First-principles data

α-cristobalite SiO₂(101) surface with 4.9 single silanol groups per nm², gain peak (mostly the O-H stretch of OH bonded to Si) in the infrared difference spectrum (after less before, reacting groups only, field normal to the surface, 20 cm-1 line width) of the step O-HfCl3* + H → O-HfCl2* + HCl (earlier: HfCl4 binds at O-H and loses Cl as HCl), cell area 1.6 nm² by r2SCAN+rVV10 (remark: not checked against measurements; the product may have lower forms) → increase in IIR per cell, reported as one line of the same peak amplitude 44 km/mol
bare Rh(111), gain peak (mostly the N-H stretch of NH bonded to N and two Rh) in the infrared difference spectrum (after less before, reacting groups only, field normal to the surface, 20 cm-1 line width) of the step N2H4 → NHNH2* + H* (N2H4 dissociates at a bond to H), 1.0 nm² cell by r2SCAN+rVV10 (remark: not checked against measurements; the product may have lower forms) → increase in IIR per cell, reported as one line of the same peak amplitude 4.1 km/mol
Si(110) with adsorbed H covering the rest of the surface, gain peak (mostly the Si-H stretch of SiH bonded to three Si) in the infrared difference spectrum (after less before, reacting groups only, field normal to the surface, 20 cm-1 line width) of the step SiH2Cl2(g) → SiH2Cl* + Cl* (at two bonded surface atoms (bare Si and bare Ge)), cell area 1.3 nm² by r2SCAN+rVV10 (remark: not checked against measurements; the product may have lower forms) → increase in IIR per cell, reported as one line of the same peak amplitude 11 km/mol
amorphous InGaZnO4 with 6.9 OH per nm², gain peak (mostly the O-H stretch of weakly hydrogen-bonded OH bonded to Ga and In) in the infrared difference spectrum (after less before, reacting groups only, field normal to the surface, 20 cm-1 line width) of the step O-H* + O-SiMe2(NMe2)* → (O)2SiMe2* + HNMe2 (earlier: SiMe2(NMe2)2 binds at O-H and loses NMe2 as HNMe2), 1.2 nm² cell by r2SCAN+rVV10 (remark: not checked against measurements; one small patch, and a learned potential made the glass; the product may have lower forms) → increase in IIR per cell, reported as one line of the same peak amplitude 24 km/mol
hydroxylated monoclinic ZrO2(001), with 7.5 bridging OH per nm², gain peak (mostly the O-H stretch of OH bonded to two Zr) in the infrared difference spectrum (after less before, reacting groups only, field normal to the surface, 20 cm-1 line width) of the step O-H* + MoO2Cl2 → O-MoO2Cl* + HCl, 1.1 nm² cell by r2SCAN+rVV10 (remark: not checked against measurements; the product may have lower forms) → increase in IIR per cell, reported as one line of the same peak amplitude 25 km/mol
hydroxylated α-Al2O3(0001), with 15.3 bridging OH per nm², gain peak (mostly the O-H stretch of weakly hydrogen-bonded OH bonded to two Al) in the infrared difference spectrum (after less before, reacting groups only, field normal to the surface, 20 cm-1 line width) of the step O-MoCl4* + H2O → O-MoCl3(OH)* + HCl (earlier: MoCl5 binds at O-H and loses Cl as HCl), 1.4 nm² cell by r2SCAN+rVV10 (remark: not checked against measurements; the product may have lower forms) → increase in IIR per cell, reported as one line of the same peak amplitude 64 km/mol
pristine Mo(110), gain peak (mostly the twist of CH2 bonded to two Mo and N) in the infrared difference spectrum (after less before, reacting groups only, field normal to the surface, 20 cm-1 line width) of the step NMe2* → MeN=CH2* + H* (earlier: NMe2 is adsorbed alone), cell area 1.1 nm² by r2SCAN+rVV10 (remark: not checked against measurements; the product may have lower forms) → increase in IIR per cell, reported as one line of the same peak amplitude 3.1 km/mol
GaAs(110) with OH and H coadsorbed one per site on all first-layer Ga and As atoms respectively, gain peak (mostly the O-H stretch of weakly hydrogen-bonded OH bonded to Ga) in the infrared difference spectrum (after less before, reacting groups only, field normal to the surface, 20 cm-1 line width) of the step O-H* + SiMe3(NMe2) → O-SiMe3* + HNMe2, cell area 1.4 nm² by r2SCAN+rVV10 (remark: not checked against measurements; the product may have lower forms) → increase in IIR per cell, reported as one line of the same peak amplitude 9.6 km/mol
otherwise H-covered Ge(110), gain peak (mostly the Ge-H stretch of GeH bonded to three Ge) in the infrared difference spectrum (after less before, reacting groups only, field normal to the surface, 20 cm-1 line width) of the step BH3(g) → BH2* + H* (at two bonded surface atoms (bare Ge and bare Ge)), 1.4 nm² cell by r2SCAN+rVV10 (remark: not checked against measurements; the product may have lower forms) → increase in IIR per cell, reported as one line of the same peak amplitude 16 km/mol
β-Si3N4(0001) with 6.0 NH2 and 6.0 NH per nm², gain peak (mostly the bend of NH bonded to two Si; the higher in wavenumber of 2 such) in the infrared difference spectrum (after less before, reacting groups only, field normal to the surface, 20 cm-1 line width) of the step Ru(dmbd)(CO)3 → Ru(dmbd)(CO)2* + CO (dmbd = 2,3-dimethylbutadiene), 1.5 nm² cell by r2SCAN+rVV10 (remark: not checked against measurements; the product may have lower forms) → increase in IIR per cell, reported as one line of the same peak amplitude 12 km/mol
bare Ru(0001), gain peak (mostly the antisymmetric deformation of CH3 bonded to C) in the infrared difference spectrum (after less before, reacting groups only, field normal to the surface, 20 cm-1 line width) of the step ZnEt* → Zn* + Et* (earlier: ZnEt2 dissociates at its bond to Et), 1.0 nm² cell by r2SCAN+rVV10 (remark: not checked against measurements; the product may have lower forms) → increase in IIR per cell, reported as one line of the same peak amplitude 2.1 km/mol